crystal	symmetry	functional	volume [Å³ per atom]
tetragonal LaMg4Ba3	P4/mmm	r2SCAN meta-GGA	39